| crystal | symmetry | functional | magnetic moment per atom [Bohr magnetons per atom] |
|---|---|---|---|
| BaGe6N8 | No. 44 | r2SCAN | 0.00 |
| Lu2ZrO5 | C2/m | r2SCAN | 0.00 |